DFT results

According to PET-OMat-S+D3(BJ) (machine-learned potential), IrTeBr [C2/m] has a bulk modulus B0 of 45 GPa.
According to r2SCAN, Ga₂TaSbO₈ [Cmmm] (at 6 GPa) has a length of lattice vector a of 6.376 Å, a b-axis lattice constant of 6.524 Å, a c-axis length of 6.106 Å, a volumetric mass density of 7.455 g/cm3 and a mean distance to the closest neighbouring atom of 1.960 Å.